CdIn6Ba2 (P-3m1) by MACE-MPA-0 (machine-learned potential) (remark: without LO-TO splitting) => highest zone-center phonon frequency 116 cm-1
Al5In2As4P3 (R3m), 2 GPa by r2SCAN => mean electron effective mass 0.35 m_e
Pd3Fe4 (I4/mmm), constrained to the Fe4Co3 lattice by PBEsol => density of states within about 0.2 eV of the Fermi level 1.109 states/eV per atom, spin polarisation near the Fermi level -41.73 %, largest spin moment on one atom 2.765 μB
AlZr2C MAX phase by HSE06 => density of states within about 0.2 eV of the Fermi level 0.235 states/eV per atom, shear modulus (Hill average) 104.7 GPa, Young's modulus (Hill average) 249.5 GPa, elastic constant C11 288.7 GPa, elastic constant C12 65.21 GPa, elastic constant C13 65.31 GPa
Mn4WTi5 (P4/mmm) by MACE-MPA-0 (machine-learned potential) => shear modulus (Hill average) 51.07 GPa, Young's modulus (Hill average) 138.8 GPa, elastic constant C11 255.2 GPa, elastic constant C12 118.8 GPa, elastic constant C13 115.8 GPa, elastic constant C33 270.4 GPa
Pb2NiPdLa2 (P-6m2) by HSE06 => elastic constant C33 67.63 GPa, elastic constant C44 40.12 GPa, Poisson's ratio (Hill average) 0.319, longitudinal speed of sound in a polycrystal 3.376 km/s, transverse speed of sound in a polycrystal 1.741 km/s, elastic Debye temperature 198.7 K
NbTlBa2O6 (R-3) by HSE06 => calculated band gap 3.70 eV
NiMg3O4 (Cmmm) by HSE06 => density 4.408 g/cm³, mean distance to the nearest neighbour 2.091 Å, lattice constant a 5.921 Å, lattice constant b 8.381 Å, lattice constant c 2.970 Å, mean distance from the Ni site to its 6 nearest neighbours 2.105 Å
Ti2Al2O7 (C2/c) by rigid-ion Morse (force field) (remark: without LO-TO splitting) => highest zone-center phonon frequency 955 cm-1
TaAu2 (Cmmm) by v2-sregTM => density of states within about 0.2 eV of the Fermi level 1.001 states/eV per atom
SnHgAg2Se3Te (Cm) by HSE12 => calculated band gap 0.67 eV
TaSi2 (C2/m), -2% strain applied along the [001] axis by r2SCAN => lattice constant a 9.397 Å, lattice constant b 2.811 Å, lattice constant c 8.046 Å, density 8.166 g/cm³, mean distance to the nearest neighbour 2.577 Å, shortest distance from Si to its first shell of neighbours 2.517 Å; vs experiment: unstrained TaSi2 (P6222): density 9.2 g/cm³
FrRbK2Cl4 (P2/m), on the lattice of CsRbK2Cl4 by PBEsol => onset of strong absorption (10 per μm) 5.757 eV, reflectance at 589 nm 6.623 %, refractive index at 589 nm 1.693, extinction coefficient at 589 nm 0.000, refractive index at 193 nm 2.086, extinction coefficient at 193 nm 0.328
CBr3F3Si (C2/m) by HSE06+D3 => volume 25.2 Å³/atom
Bi (Pnma), relaxed from Pnma by PBEsol => calculated band gap 0.00 eV; vs experiment: Bi (phase not stated): band gap 0.8 eV (monolayer, planar honeycomb bonded to SiC(0001), topologically nontrivial gap)
CdCoFe (P6_3/mmc) by PET-OMat-S (machine-learned potential) => volume 14.3 Å³/atom